Computed values

Hf2TiNi in #99
functional: MACE-MPA-0 (machine-learned potential)
volume per atom: 17.7 A^3/atom